Computed values

Within r²SCAN, Dy2Ni2Cd3 (Cmmm, #65) is found to have an atomic volume of 20.3 Å³/atom. Within r²SCAN, La3Ir3Si2 (Pnma, #62) is found to have an atomic volume of 21.7 Å³/atom. Zr6ON (P-31c) was studied in r²SCAN, where its atomic volume equals 18.1 Å³/atom. RbGeIO6 (P312, #149) was studied in HSE, where its atomic volume equals 15.7 Å³/atom. Within r²SCAN, CuVF6 (P-1, #2) is found to have an atomic volume of 12.1 Å³/atom. Within r²SCAN, SrMg2Zn3 (Cmcm, #63) is found to have an atomic volume of 22.4 Å³/atom. Within r²SCAN, Pt7Sb (Fm-3m, #225) is found to have an atomic volume of 15.9 Å³/atom. Within r2SCAN+rVV10, AgMg2AlTe4 (I-4, #82) is found to have an atomic volume of 31.8 Å³/atom.